Calculated properties

Compound; Case; Method; Remark; Shift of the electron barrier (doped less clean) [eV]
boron replacing silicon at the interface between WSi2(110) and Si(001); 0.56×10¹⁴ atoms/cm²; r2SCAN meta-GGA; "an idealized interface; this method failed its lab check"; -0.02
Ga in place of Ge at the interface of NiGe(212) on Ge(001); 1.55×10¹⁴ per cm²; HSE06 hybrid DFT; "a coarse k-mesh; an idealized interface; the same calculation in r2SCAN failed its lab check"; 0.02